First-principles data

Calculations on Re(0001) on BN(110) (zinc blende structure) with r2SCAN+rVV10 (remark: this method failed its lab check) yield a separation work of 2.89 J m⁻², an adhesion work (no more than twice the surface energy of the metal) of 2.89 J m⁻² and a Young–Dupré contact angle of 96 deg.
With r2SCAN+rVV10, we obtain for P63/mmc Ti2AlC(0001) on Pnna GeAsSe(001) (remark: this method failed a lab check: work of separation) an ideal work of separation (W_sep) of 2.53 J m⁻².
With r2SCAN+rVV10, we obtain for Cmcm SnSe(010) on Fm-3m K2Te(111) an ideal work of separation (W_sep) of 0.32 J m⁻², a smallest cross-interface atomic separation of 3.35 Å and an interfacial dipole of 1.26 eV.
With r2SCAN+rVV10, we obtain for P63/mmc Sr(10-11) on P-4m2 Si3Ge(210) [diamond structure (310)] (remark: this method failed a lab check: work of separation) an ideal work of separation (W_sep) of 2.16 J m⁻².
Calculations on Cmc21 Mg2PN3(100) on F-43m GaSb(110) with r2SCAN+rVV10 yield an ideal work of separation (W_sep) of 0.37 J m⁻², a smallest cross-interface atomic separation of 2.95 Å and an interfacial dipole of -0.43 eV.
Calculations on cubic Dy2O3(110) with a hexagonal SrAs(10-10) overlayer with r2SCAN+rVV10 yield an ideal work of separation (W_sep) of 1.28 J m⁻², a smallest cross-interface atomic separation of 2.33 Å and an interfacial dipole of 0.55 eV.
Calculations on the B-terminated W2B(001)–Ba(110) interface with r2SCAN+rVV10 yield a separation work of 2.19 J m⁻², an adhesion work (no more than twice the surface energy of the metal) of 0.80 J m⁻², a Young–Dupré contact angle of 0 deg and an interface spacing of 2.12 Å.
With r2SCAN+rVV10, we obtain for orthorhombic BiVO4(010) with a cubic Y2Ti2O7(100) overlayer an ideal work of separation (W_sep) of 1.01 J m⁻², a smallest cross-interface atomic separation of 2.12 Å and an interfacial dipole of -0.45 eV.
With r2SCAN+rVV10, we obtain for P42/mnm MnO2(110) on P-4m2 InGaSb2(100) [zincblende (110)] an ideal work of separation (W_sep) of 1.54 J m⁻², a smallest cross-interface atomic separation of 1.88 Å and an interfacial dipole of 2.22 eV.
Calculations on chalcopyrite AgGaTe2(101) with a C15 MgCu2(110) overlayer with r2SCAN+rVV10 (remark: this method failed a lab check: work of separation) yield an ideal work of separation (W_sep) of 1.63 J m⁻².
Calculations on NiAs-type RhTe(10-10) with a tetragonal TiAl3(001) overlayer with r2SCAN+rVV10 yield an ideal work of separation (W_sep) of 2.99 J m⁻², a smallest cross-interface atomic separation of 2.54 Å and a contact potential of -0.55 eV.
With r2SCAN+rVV10, we obtain for marcasite-type OsSb2(101) with a monoclinic Ag2SiS3(001) overlayer an ideal work of separation (W_sep) of 0.79 J m⁻², a smallest cross-interface atomic separation of 2.70 Å and an interfacial dipole of 0.05 eV.
Calculations on monoclinic Cu2GeSe3(010) with a hexagonal Mo2GaC(0001) overlayer with r2SCAN+rVV10 (remark: this method failed a lab check: work of separation) yield an ideal work of separation (W_sep) of 3.06 J m⁻².
Calculations on orthorhombic GeAsSe(001) with a cubic Ca3BiN(100) overlayer with r2SCAN+rVV10 yield an ideal work of separation (W_sep) of 1.03 J m⁻², a smallest cross-interface atomic separation of 1.79 Å and an interfacial dipole of -1.99 eV.
Calculations on perovskite LaRhO3(001) with a fcc Ag(110) overlayer with r2SCAN+rVV10 (remark: this method failed a lab check: work of separation) yield an ideal work of separation (W_sep) of 1.38 J m⁻².
With r2SCAN+rVV10, we obtain for cubic SrCl2(111) with a hexagonal Co(0001) overlayer (remark: this method failed a lab check: work of separation) an ideal work of separation (W_sep) of 0.57 J m⁻².